| formula | space group | system | method | remark | result | lab value |
|---|---|---|---|---|---|---|
| InGaAlN<sub>3</sub> | Imm2 | Cd-for-In substitution, 1 out of 5 | LAK | - | total spin magnetic moment of the cell 1 μB; maximum local spin moment 0.199 μB | - |
| CaC2-II | C2/c | (010) surface, 8.2 Å film | HSE | - | electron affinity (EA) 2.78 eV | - |
| (010) ordered Mg<sub>0.5</sub>Cd<sub>0.25</sub>Zn<sub>0.25</sub>O surface | Cm | film 5.1 angstroms in thickness | r²SCAN | - | electron affinity (EA) 3.62 eV | - |
| Ge3Si3N8 | Cc | - | GGA-PBE | - | G<sub>Hill</sub> 107.5 GPa; E<sub>VRH</sub> 271.4 GPa | - |
| HfZr2TiO8 | Cmm2 | - | GGA-PBE | - | average volume per atom 12.4 Å3/atom | - |
| lithium calcium germanate (Li<sub>2</sub>CaGeO<sub>4</sub>) | I-42m | (100) surface, film 5.1 angstroms in thickness | GGA-PBE | - | electron affinity (EA) 3.42 eV | - |
| ReMoW<sub>2</sub>S<sub>8</sub> | - | atomically thin sheet | GGA-PBE | - | density of states N(E) averaged over approximately E<sub>F</sub> ± 0.4 eV 0.265 states/eV per atom | - |
| (100) Sr<sub>2</sub>ZrSnO<sub>6</sub> surface | P4/mbm | film 8.7 angstroms in thickness | rigid-ion Morse (force field) | - | E<sub>surf</sub> 1.76 J/m2 | - |
| (010) orthorhombic platinum silicide surface | - | film 7.3 angstroms in thickness | RPBE | - | computed band gap E<sub>g</sub> 0.00 eV | bulk PtSi (B31, Pnma): band gap 0 eV (a metal, no gap) |
| CdHgZr<sub>2</sub>P<sub>3</sub>Cl<sub>3</sub> | Cm | - | PBE+D3(BJ) | doubtful: the cell and its end members may not have kept one structure | enthalpy of mixing ΔH<sub>mix</sub> from the C2/m end members Cd<sub>2</sub>Zr<sub>2</sub>P<sub>3</sub>Cl<sub>3</sub> and Hg<sub>2</sub>Zr<sub>2</sub>P<sub>3</sub>Cl<sub>3</sub> 1.095 meV/atom | - |
| MgScAlO<sub>4</sub> | R3m | neutral Mg interstitial, 28-atom supercell, +0.5% in-plane biaxial strain, (0001)-oriented in the ordered crystal's frame, pure-element reservoirs | DFT-LDA | doubtful: it includes the strain energy of another functional's geometry | formation enthalpy 4.08 eV | - |
| BaSrTiPbO<sub>6</sub> | Cm | - | SCAN | doubtful | hole effective mass (harmonic mean over directions) 2.180 m₀ | - |
| TiPtSi<sub>2</sub> | Pmn2<sub>1</sub> | - | PET-MAD-S 1.6 (machine-learned potential) | - | min. optical phonon freq. at Γ (imag. as negative) 85.34 cm^-1 | - |
| MoSSe | P-6m2 | Cl-for-Se substitution, 1 out of 8 | r²SCAN+D3(BJ) | - | lattice parameter a 3.219 Å; c 12.63 Å; ⟨d<sub>NN</sub>⟩ (dopant site, 3-fold coordination) 2.485 Å; change in cell volume per atom -1.262 % | - |
| (010) FeB-type titanium monosilicide surface | - | film 5.4 angstroms in thickness | RPBE | - | density of states N(E) averaged over approximately E<sub>F</sub> ± 0.2 eV 0.588 states/eV per atom | - |
| Pb2OFCl | Cmme | (110) surface, 10.6 Å film | HSE | - | electron affinity (EA) 2.60 eV | - |